DFT (PBEsol) gives a two-dimensional crystal of hafnium zirconium sulfide (HfZrS4) an ionisation energy of 6.33 eV.
DFT (PBE) predicts that a two-dimensional crystal of As4Se3S3 (remark: doubtful) has an ionisation energy of 5.32 eV.
DFT (PBE) predicts that the (010) facet of InGaAsSb (space group Pmm2) (11.0 Å thick layer) has an ionisation energy of 4.42 eV.
DFT (r2SCAN) gives the (010) surface of In4O3Te3 (space group Cm) (8.3 Å film) an ionisation energy of 5.70 eV.
DFT (r2SCAN) gives a two-dimensional crystal of Al3BP4 an ionisation energy of 5.49 eV.
DFT (r2SCAN) gives the (100) surface of TiGeO4 (space group Pmn21) (8.7 Å film) an ionisation energy of 6.80 eV.
DFT (PBE) gives the (110) facet of HfPtS2Se2 (space group Imm2) (15.8 Å thick layer) an ionisation energy of 5.60 eV.
WC predicts that a thin (001)-oriented layer of strontium tin phosphide (SrSnP) (approximately 9 Å thick, indexed in the ordered unit cell, with In on the outermost Sn sites) has an ionisation energy of 4.69 eV.
PBE+D3(BJ) gives a two-dimensional crystal of indium selenide (InSe) (space group R3m) (1-layer-thick film) an ionisation energy of 6.00 eV.
WC predicts that the (110) facet of zinc blende SnC (space group F-43m) (5.4 Å slab, dangling bonds saturated with H) has an ionisation energy of 4.66 eV.
DFT (PBEsol) gives the (010) surface of CaC2-II (space group C2/c) (6.1 Å film) an ionisation energy of 4.89 eV.
DFT (PBE) predicts that the (100) facet of Ge2Si5C (space group I-4) (5.3 Å thick layer) has an ionisation energy of 4.87 eV.